Cr2MoVN4 in P3m1, +0.8% biaxial strain in the (0001) plane | PBEsol | lowest optical phonon at the zone centre (negative if imaginary): 161.3 cm⁻¹
MgGeO3 (magnesium metagermanate) in C2/m | r²SCAN | electron effective mass: 0.37 electron masses
PdNiSn4 in P4/mmm | HSEsol | density of states within about 0.2 eV of the Fermi level: 0.327 states/eV per atom
TiPtCu2 in Cmcm | r²SCAN | electron-phonon coupling constant λ: 0.497 | electrons' mean free path at 300 K: 3.121 nm